[DFT (r2SCAN)] BaSr2CaSb2O [I4mm]: calculated Eg = 1.25 eV
[r²SCANh] Bi2Te3 [No. 62]: calculated Eg = 1.16 eV [experiment: Bi2Te3 (phase not stated): band gap 0.15 eV (approximate value)]
[hybrid DFT (HSE06)] Lu4AlGa3C4 [Cm]: calculated Eg = 0.00 eV
[rev-vdW-DF2] Ca4BiTe2Br (100) surface [No. 139], 6.3-Å-thick slab: calculated Eg = 1.71 eV
[hybrid DFT (HSE06)] PdNi2Au3Sn6 (10-10) surface [No. 164], 7.1-Å-thick slab: calculated Eg = 0.00 eV
[DFT-PBEsol] Rb2HOCl (100) surface [No. 11], 12.5-Å-thick slab: calculated Eg = 3.19 eV
[sX-LDA] Sr6Sn2O [No. 164]: calculated Eg = 0.00 eV
[rev-vdW-DF2] Hf2GaN (10-10) surface [No. 194], 5.5-Å-thick slab: calculated Eg = 0.00 eV